{"formula": "MgLiBi", "sg": "No. 216", "xc": "GGA-PBEsol", "E_form [eV/atom]": -0.29}
{"formula": "TaNbN2", "sg": "P4/mmm", "xc": "vdW-DF-cx", "E_form [eV/atom]": -1.34}